Within DFT (r2SCAN), Ru5Zr3Si2 (space group P4/mbm, #127) is found to have a colour CIELAB (L*) of 78, a colour CIELAB (a*) of 1, a colour CIELAB (b*) of 0.00 and a colour CIELAB (C*) of 1. WTa2Sc3C6 (space group C2/m, #12) was studied in DFT (r2SCAN), where its interband ε2 (3 eV) equals 9.8 and its interband ε2 (5 eV) equals 10. Within DFT (r2SCAN), MnIr2Te6 (space group C2/m) is found to have a field gradient Vzz (Mn) of -0.78 ×10²¹ V/m², a field gradient's asymmetry (Mn) of 0.34, a quadrupole coupling size (Mn) of 6.20 MHz and a highest NQR line (Mn) of 1.82 MHz. Within DFT (r2SCAN), Ti2MnIr2CuAl2 (space group P-4m2) is found to have a field gradient Vzz (Ti) of 1.36 ×10²¹ V/m², a field gradient's asymmetry (Ti) of 0.94, a quadrupole coupling size (Ti) of 8.11 MHz, a highest NQR line (Ti) of 1.57 MHz, a field gradient Vzz (Mn) of -1.58 ×10²¹ V/m² and a field gradient's asymmetry (Mn) of 0.00. Within DFT (r2SCAN), GaRh5Ca2Ge2 (space group P4/mbm, #127) is found to have an interband ε2 (3 eV) of 10 and an interband ε2 (5 eV) of 9.0. Within DFT (r2SCAN), Nb5Ru10AlB4 (space group P4/m) is found to have a mean Bader basin volume (Nb) of 12.7 Å³, a mean Bader basin volume (Ru) of 16.2 Å³, a mean Bader basin volume (Al) of 5.4 Å³ and a mean Bader basin volume (B) of 7.2 Å³. C10H16MgO14 (space group P2/m) was studied in r²SCAN+rVV10, where its hole mass (at 6° from the normal to the bc plane) equals 1.4 m_e and its hole mass (at 6° from c) equals 17 m_e. Within r²SCAN+rVV10, NdTbBr5 (space group P21/m) (remark: 4f levels left out) is found to have a calculated least direct gap of 0.75 eV. Ce2LaK3S6 (space group C2/m, #12) was studied in r²SCAN+rVV10, where its hole mass (along b) equals 38 m_e and its hole mass (along a) equals 38 m_e. AlCo2Pr2 (space group Immm, #71) was studied in DFT (r2SCAN), where its permittivity at 633 nm (ε1) equals -3.6 and its permittivity at 633 nm (ε2) equals 20. AgRb2I3 (space group Pnma, #62) was studied in r²SCAN+rVV10 shifted to the HSE06 gap, where its refractive index at 589 nm (along a) equals 1.93, its refractive index at 589 nm (along b) equals 1.95 and its refractive index at 589 nm (along c) equals 1.93. Y2GeCl8 (space group C2/m) was studied in r²SCAN + spin-orbit coupling, where its valence spin splitting equals 0.00 meV, its valence spin splitting coefficient α equals 0.00 eV Å, its conduction spin splitting equals 0.00 meV and its conduction spin splitting coefficient α equals 0.00 eV Å.